DFT results

K2NiF4-type K₂CoF₄(001) (13.0-Å-thick slab) was studied in r2SCAN, where its mean distance to the nearest neighbour equals 2.205 Å, its distance between the film's outermost nuclei equals 10.53 Å and its shortest distance between two atoms equals 1.998 Å.